DFT results

reaction Ni(CH2CHCH2)Cp(g) + 2 chd(g) → Ni(s) + 10/3 C6H6(g) + 3 H2(g), chd: 1,3-cyclohexadiene by ωB97M(2) with measured sublimation enthalpies (remark: the same calculation in ωB97M-V missed its lab check) → reaction enthalpy at 298 K -0.50 eV